{"formula": "TaCu3", "sg": "P4/mmm", "case": "neutral Cu vacancy (8-fold site), 32-atom cell, Cu-rich", "xc": "PET-OMAD-S (machine-learned potential)", "E_form [eV]": 1.11}
{"formula": "YRhZn₄", "sg": "F4̄3m", "case": "neutral Rh vacancy, relative to the pure elements, supercell of 24 atoms", "xc": "r²SCAN", "E_form [eV]": 3.16}
{"formula": "TiAl₂", "sg": "I4/mmm", "case": "neutral Ti-on-Al antisite, supercell size: 27 atoms, chemical potential limit: Ti-rich", "xc": "MACE-MPA-0 (machine-learned potential)", "remark": "doubtful: it relaxed to a cell whose proportions differ from the given one's by over 8%", "E_form [eV]": -0.87}
{"formula": "ZrPdAs", "sg": "P6₃/mmc", "case": "neutral Zr vacancy (site 1 of 2), relative to the pure elements, supercell of 36 atoms", "xc": "PET-MAD-S 1.6 (machine-learned potential)", "E_form [eV]": 2.14}
{"formula": "CuMn₂Ge₂", "sg": "Pmma", "case": "neutral C interstitial, relative to the pure elements, supercell of 30 atoms", "xc": "r²SCAN", "E_form [eV]": 1.94}
{"formula": "Hf2Se3Te", "sg": "P3m1", "case": "neutral Se vacancy (site 4 of 6), 36-atom cell, from the pure elements", "xc": "HSE06+D3(BJ)", "remark": "doubtful: it includes the strain energy of another functional's geometry", "E_form [eV]": 4.64}
{"formula": "ordered Ge₀.₄Si₀.₆", "sg": "Imma", "case": "neutral Si self-interstitial, supercell size: 50 atoms, chemical potential limit: Ge-rich", "xc": "r²SCAN", "remark": "doubtful", "E_form [eV]": 4.43}
{"formula": "RuRh₂NiAl₄", "sg": "P4mm", "case": "neutral Rh vacancy (8-fold site), relative to the pure elements, supercell of 32 atoms", "xc": "PBEsol", "E_form [eV]": 2.54}
{"formula": "TaVMoRu", "sg": "P4mm", "case": "neutral vanadium-on-Ru antisite, relative to the pure elements, supercell of 32 atoms", "xc": "r2SCAN+SOC", "remark": "doubtful: it includes the strain energy of another functional's geometry", "E_form [eV]": 0.66}
{"formula": "SrCa₄Ag₂", "sg": "P2₁/m", "case": "neutral Ag vacancy (next to 6 Ca and 3 Sr), relative to the pure elements, supercell of 28 atoms", "xc": "PBEsol", "E_form [eV]": 1.01}
{"formula": "VFeSb", "sg": "P6₃/mmc", "case": "neutral vanadium-on-Fe antisite, relative to the pure elements, supercell of 36 atoms", "xc": "MACE-MPA-0 (machine-learned potential)", "E_form [eV]": 0.07}
{"formula": "MgMnTeO₆", "sg": "P312", "case": "neutral Mn self-interstitial, relative to the pure elements, supercell of 27 atoms", "xc": "r²SCAN", "remark": "not the ground state", "E_form [eV]": -0.12}